{"compound": "pristine Si₀.₅Ge₀.₅(100) in the p(2×2) asymmetric-dimer configuration", "system": "one impact of a neutral 15 eV Ar atom, at normal incidence, lateral offsets 0.80 Å from Ge at the top and 1.81 Å from Ge 1.5 Å down from the top, surface at 0 K", "method": "DFT (r2SCAN)", "remark": "not checked against measurements; one trajectory, not a mean", "E_final − E_initial (relaxed slab + outgoing species at rest vs. untouched slab + free projectile) [eV]": 0.37}
{"compound": "clean Ge(100) surface with the p(2×2) buckled-dimer reconstruction", "system": "one impact of a neutral 15 eV Ar atom, incident perpendicular to a 0 K slab, targeted 0.1 Å from the uppermost Ge atom, undeflected path passing 0.10 Å from a top Ge atom and 1.87 Å from one 1.6 Å below the top", "method": "r²SCAN+rVV10 on r²SCAN geometries", "remark": "not checked against measurements; the slab is thin for this impact; not converged with the k-mesh; one trajectory, not a mean", "E_final − E_initial (relaxed slab + outgoing species at rest vs. untouched slab + free projectile) [eV]": 5.23}